Calculated properties

- zinc-blende GaAs (space group F-43m), interstitial Fe, charge +1, spin 3/2, about C3v symmetry, nucleus: As with 4 Ga at 2.39 to 2.46 Å, 5.01 Å from the atom with the most spin: PBEsol on HSE06 geometries (remark: the isotropic part lacks core polarization; in a test radical the isotropic part was over 25% off the all-electron value) ⁷⁵As isotropic hfcc 5.21 MHz, ⁷⁵As anisotropic HFCC (A∥ − A_iso)/2 2.26 MHz